Simulation summary

According to r2SCAN, a Zn atom (bonded to 4 O; 2.47 Å from the defect) at interstitial H (charge +1; as a hydroxyl; nearest metals Zn at 2.3 Å, Zn at 2.4 Å, Zn at 2.5 Å, Zn at 2.6 Å and In at 2.7 Å) in amorphous In-Ga-Zn oxide (In:Ga:Zn = 1:1:4) (remark: such values missed their lab check; a learned potential made the glass) has a ⁶⁷Zn NMR quadrupolar coupling parameter C_Q of -17.8 MHz and an EFG asymmetry parameter η of 0.77. According to LAK on r2SCAN geometries, a Zn atom (bonded to 4 O at 1.96 to 2.02 Å) in InGaZnO4 in a low-density amorphous state at 5.24 g/cm³ (defect-free quenched configuration #4) (remark: such values missed their lab check; a learned potential made the glass; the sign means little, as η is near 1) has a ⁶⁷Zn NMR quadrupolar coupling parameter C_Q of 14.4 MHz. At the LAK on r2SCAN geometries level, a Zn atom (bonded to 4 O; 2.72 Å from the defect) at interstitial H (charge +1; as a hydroxyl; nearest metals Zn at 2.5 Å, Zn at 2.5 Å, Zn at 2.7 Å, Zn at 2.9 Å and Zn at 3.2 Å) in amorphous Ga-Zn-O with Ga:Zn = 1:2 (remark: such values missed their lab check; a learned potential made the glass; includes a lasting rearrangement of the glass) shows a ⁶⁷Zn NMR quadrupolar coupling parameter C_Q of 20.1 MHz. At the LAK on r2SCAN geometries level, a Zn atom (bonded to 4 O at 1.95 to 2.08 Å) (the lower in coupling of 2 such) in amorphous Ga-Zn-O with Ga:Zn = 1:1 (defect-free quenched configuration #2) (remark: such values missed their lab check; a learned potential made the glass; the sign means little, as η is near 1) shows a ⁶⁷Zn NMR quadrupolar coupling parameter C_Q of -22.3 MHz. At the HSE06 on r2SCAN geometries level, a Zn atom (bonded to 4 O; 3.30 Å from the defect) at interstitial H (charge -1; as a hydroxyl; nearest metals Zn at 2.5 Å, Zn at 2.5 Å, In at 2.5 Å, Zn at 2.6 Å and Zn at 2.8 Å) in amorphous In-Zn oxide (In:Zn = 1:2) (remark: such values missed their lab check; a learned potential made the glass; metals trap two of the electrons, and in HSE06 such forms are almost never as stable as charge +1) shows a ⁶⁷Zn NMR quadrupolar coupling parameter C_Q of -7.8 MHz. At the HSE06 on r2SCAN geometries level, a Zn atom (bonded to 4 O; 3.61 Å from the defect) at interstitial H (charge -1; as H on metal; nearest metals Zn at 1.7 Å, Zn at 1.8 Å, Zn at 2.6 Å, Zn at 3.3 Å and Zn at 3.3 Å) in amorphous Ga-Zn oxide (Ga:Zn = 1:5) (remark: such values missed their lab check; a learned potential made the glass; usually not the lowest form at this charge) shows a ⁶⁷Zn NMR quadrupolar coupling parameter C_Q of 27.5 MHz. At the LAK on r2SCAN geometries level, a Zn atom (bonded to 3 O; to 4 O without the defect; 3.43 Å from the defect) at an O vacancy holding one H (charge -1; as H on metal; the missing O was bonded to 4 Zn; nearest metals Zn at 1.8 Å, Zn at 1.9 Å, Zn at 2.2 Å, Zn at 2.8 Å and Zn at 3.4 Å) in amorphous In-Zn-O with In:Zn = 1:5 (remark: such values missed their lab check; a learned potential made the glass; it may ionize in a larger cell; metals trap two of the electrons, and in HSE06 such forms are almost never as stable as charge +1; the sign means little, as η is near 1) shows a ⁶⁷Zn NMR quadrupolar coupling parameter C_Q of 17.0 MHz. According to r2SCAN, a Zn atom (bonded to 4 O; 2.09 Å from the defect) at an O vacancy (charge 0; the missing O was bonded to 1 Ga and 3 Zn; nearest metals Zn at 2.1 Å, Zn at 2.1 Å, Zn at 2.5 Å, Ga at 2.6 Å and Ga at 3.1 Å) in a-InGaZnO (In:Ga:Zn = 1:3:6) (remark: such values missed their lab check; a learned potential made the glass) has a ⁶⁷Zn NMR quadrupolar coupling parameter C_Q of 40.7 MHz and an EFG asymmetry parameter η of 0.76. At the LAK on r2SCAN geometries level, a Zn atom (bonded to 4 O; 1.82 Å from the defect) at an O vacancy (charge +2; the missing O was bonded to 1 In and 3 Zn; nearest metals Zn at 1.8 Å, Zn at 2.4 Å, Zn at 2.5 Å, Zn at 2.9 Å and In at 3.2 Å) in a-InGaZnO (In:Ga:Zn = 5:1:6) (remark: such values missed their lab check; a learned potential made the glass) shows a ⁶⁷Zn NMR quadrupolar coupling parameter C_Q of 12.8 MHz. At the LAK on r2SCAN geometries level, a Zn atom (bonded to 4 O at 1.89 to 2.06 Å) in a-InGaZnO (In:Ga:Zn = 2:2:1) (defect-free quenched configuration #5) (remark: such values missed their lab check; a learned potential made the glass; the sign means little, as η is near 1) shows a ⁶⁷Zn NMR quadrupolar coupling parameter C_Q of -23.0 MHz. At the HSE06 on r2SCAN geometries level, a Zn atom (bonded to 3 O; to 4 O without the defect; 1.76 Å from the defect) at an O vacancy (charge 0; the missing O was bonded to 1 In and 3 Zn; nearest metals In at 1.6 Å, Zn at 1.8 Å, Zn at 2.3 Å, Zn at 2.4 Å and Ga at 3.6 Å) in a-InGaZnO (In:Ga:Zn = 1:1:2) (remark: such values missed their lab check; a learned potential made the glass) shows a ⁶⁷Zn NMR quadrupolar coupling parameter C_Q of 33.2 MHz. At the r2SCAN level, a Zn atom (bonded to 4 O; 3.95 Å from the defect) at an O vacancy (charge +2; the missing O was bonded to 2 In and 2 Zn; nearest metals In at 2.2 Å, Zn at 2.5 Å, Zn at 2.5 Å, In at 2.7 Å and In at 3.2 Å) in amorphous In-Zn-O with In:Zn = 1:3 (remark: such values missed their lab check; a learned potential made the glass; the sign means little, as η is near 1) shows a ⁶⁷Zn NMR quadrupolar coupling parameter C_Q of 8.6 MHz and an EFG asymmetry parameter η of 0.93. According to r2SCAN, a Zn atom (bonded to 4 O; 3.54 Å from the defect) at interstitial H (charge -1; as a hydroxyl; nearest metals Ga at 2.4 Å, Zn at 2.6 Å, In at 2.8 Å, In at 2.9 Å and Ga at 3.2 Å) in a-InGaZnO (In:Ga:Zn = 1:4:1) (remark: such values missed their lab check; a learned potential made the glass; metals trap two of the electrons, and in HSE06 such forms are almost never as stable as charge +1) has a ⁶⁷Zn NMR quadrupolar coupling parameter C_Q of 22.1 MHz and an EFG asymmetry parameter η of 0.78. According to r2SCAN, a Zn atom (bonded to 4 O; to 5 O without the defect; 3.34 Å from the defect) at an O vacancy holding two H (charge 0; as two H on metals; the missing O was bonded to 2 In, 1 Ga and 1 Zn; nearest metals In at 2.1 Å, In at 2.1 Å, Ga at 2.3 Å, Zn at 2.8 Å and Ga at 3.3 Å) in a-InGaZnO (In:Ga:Zn = 3:1:2) (remark: such values missed their lab check; a learned potential made the glass; includes a lasting rearrangement of the glass) has a ⁶⁷Zn NMR quadrupolar coupling parameter C_Q of -26.1 MHz and an EFG asymmetry parameter η of 0.72. At the r2SCAN level, a Zn atom (bonded to 4 O; 2.01 Å from the defect) at an O vacancy (charge +2; the missing O was bonded to 1 In and 3 Zn; nearest metals Zn at 2.0 Å, Zn at 2.2 Å, Zn at 2.5 Å, In at 2.6 Å and Zn at 3.4 Å) in amorphous In-Zn-O with In:Zn = 1:1 (remark: such values missed their lab check; a learned potential made the glass) shows a ⁶⁷Zn NMR quadrupolar coupling parameter C_Q of -21.0 MHz and an EFG asymmetry parameter η of 0.22. According to LAK on r2SCAN geometries, a Zn atom (bonded to 5 O; 3.62 Å from the defect) at interstitial H (charge -1; as H on metal; nearest metals In at 1.9 Å, In at 2.0 Å, Ga at 2.8 Å, Ga at 3.0 Å and In at 3.5 Å) in a-InGaZnO (In:Ga:Zn = 3:2:1) (remark: such values missed their lab check; a learned potential made the glass; the structure isn't a minimum in HSE06; usually not the lowest form at this charge) has a ⁶⁷Zn NMR quadrupolar coupling parameter C_Q of 24.8 MHz.